| Compound | Space group | System | Theory | IP [eV] |
|---|---|---|---|---|
| (010) GaAl4P4As surface | Cm | 7.8-Å-thick slab | HSE06 | 6.11 |